Calculated properties

Formula	Symmetry	System	Method	Result
Hf$_3$Ge (210)	P4$_2$/n	-	r²SCAN	surface energy 2.0 J/m²
Mg$_4$Zr$_3$N$_7$	R3	-	r²SCAN	phonon-limited resistivity at 300 K 64 μΩ cm
GaRbSi7P2	#11	-	HSE06	calculated band gap 1.1 eV
Y$_2$WN$_4$ (010)	Pnma	-	r²SCAN	ionization energy 3.4 eV
HgZnBe2Te4	Pmm2	-	r2SCAN+rVV10	volume 27 Å³ per atom
Sr3PbTe4	R-3m	temperature: 600, bands: hse06, doping: 21	Boltzmann transport at a constant relaxation time (r2SCAN's bands fitted to HSE06's, without spin-orbit coupling)	Seebeck coefficient with 10²¹ holes per cm³ at 600 K from the bands alone 99 μV/K; conductivity mass with 10²¹ holes per cm³ at 600 K 1.93 mₑ; complexity factor with 10²¹ holes per cm³ at 600 K 0.9; peak power factor with holes at 600 K for 10 fs 14.2 μW/(cm K²); peak power factor with holes at 600 K for 10 fs along the best axis 17.7 μW/(cm K²); ratio of the best axis's peak power factor with holes at 600 K to the worst axis's at that doping 3.3
PbGa$_4$Ge$_3$Sb$_4$O$_{24}$	Pmm2	temperature: 300, bands: hse06, carriers: electrons, doping: 19	strained cells' levels (r2SCAN, without spin-orbit coupling)	electrons' deformation potential 10.8 eV
LaAgOTe	P4/nmm	-	r2SCAN with the gap of HSE06, with independent particles	highest principal refractive index at 633 nm 2.98
Ni3Mo2O6	C2/m	-	r2SCAN+U	shear modulus 86 GPa; Young's modulus 221 GPa
Bi$_4$As$_4$O$_{11}$S	Pc	-	r2SCAN+D4	static dielectric constant 19
La2CuO4	Cmce	-	r2SCAN+U	calculated least direct gap 1.81 eV
Zn3MnO4	P3m1	-	r2SCAN+U	calculated band gap 0.6 eV
Ti3MoC3	Cmcm	-	r2SCAN, from the optical spectrum	plasma energy of the free electrons 3.00 eV
Pt$_2$SiS$_6$	C2/m	-	r2SCAN+rVV10	lattice thermal conductivity in its best direction at 300 K by the Boltzmann equation in r2SCAN 63.77 W/(m K)
Hf$_2$ON$_2$	P1	-	HSE06	magnetic moment 0.0 μB per atom
PtSnO4	P2/c	-	HSE06	calculated band gap 2.3 eV
NiRhTeO$_6$	P4$_2$nm	-	r2SCAN+U	density 6.65 g/cm³; energy above competing phases 20 meV/atom
MgAl$_4$HfN$_6$	Cm	-	r²SCAN	density 4.78 g/cm³; energy above competing phases 91 meV/atom; cohesive energy 5.82 eV/atom
LiGe (101)	P4/mmm	-	r²SCAN	work function 3.9 eV
RbPbAu$_3$Si$_2$Te$_6$	P312	-	r2SCAN+rVV10	volume 33 Å³ per atom
GaAlO3	Cc	-	r²SCAN	electronic permittivity by r2SCAN 2.69
Li$_5$Cr$_2$V$_5$O$_{12}$	P1	-	r2SCAN+U	share of the positive part of the expansion at 300 K that modes with a negative Grüneisen parameter cancel, by r2SCAN+U 0.00 %; mean linear thermal expansion at 300 K in the full quasi-harmonic approximation by r2SCAN+U 10.6 10⁻⁶/K
Ni$_4$ZnAl$_2$Ge	I4/mmm	-	r²SCAN	shear modulus 61 GPa; Young's modulus 164 GPa
Ni$_4$SiB	P4/nbm	-	r²SCAN	density 7.76 g/cm³; energy above competing phases 106 meV/atom; cohesive energy 5.23 eV/atom; states at Fermi level 0.49 per eV per atom